We ran DFT-r2SCAN on triclinic PbTaNbO6 [P-1] (ordered P-1 structure with 67% unlike-atom pairs) and found that its electron effective mass m* is 1.06 m_e.
We ran DFT (LDA) on triclinic C14H12O8S4 [P-1] and found that its electron effective mass m* is 3.15 m_e.
When triclinic C52H46S4 [P-1] is calculated with rVV10 (remark: doubtful), the electron effective mass m* is 2.44 m_e.
When Br [Pbcm] is calculated with r²SCAN+D3(BJ) (remark: doubtful), the electron effective mass m* is 2.25 m_e.
We ran OFR2 on tetragonal lutetium pyrogermanate and found that its electron effective mass m* is 0.39 m_e.
When tetragonal Cs2SCl2Br4 [I4/mmm] is calculated with DFT-HSE06, the electron effective mass m* is 0.56 m_e.
We ran rVV10 on monoclinic C10F8 [P2_1/c] (at p = 1 GPa) (remark: doubtful) and found that its electron effective mass m* is 6.38 m_e.
We ran optB86b-vdW on triclinic C16H22Br6F2P2Sn [P-1] and found that its electron effective mass m* is 1.56 m_e.
When trigonal BaGdO6I [P312] is calculated with DFT-HSE06, the electron effective mass m* is 0.58 m_e.
We ran TASK on trigonal NaSrRhF6 [P312] (+1.6% equibiaxial strain in (0001)) (remark: doubtful) and found that its electron effective mass m* is 6.61 m_e.
We ran HLE17 on CsNaTlPO4 [I-4] and found that its electron effective mass m* is 2.37 m_e.
We ran DFT-PBEsol on tetragonal ZrSnSe2S2 [P-4] (at p = 3 GPa) and found that its electron effective mass m* is 0.52 m_e.